amorphous InGaZnO4, O atom (bonded to 2 In, 1 Ga and 1 Zn; 2.98 Å from the defect) at interstitial H (charge -1; as H on metal; nearest metals Zn at 1.7 Å, In at 2.1 Å, Zn at 2.9 Å, Ga at 3.0 Å and In at 3.2 Å) / HSE06 on r2SCAN geometries (remark: such values missed their lab check; a learned potential made the glass; usually not the lowest form at this charge; includes a lasting rearrangement of the glass) / ¹⁷O C_Q: -3.28 MHz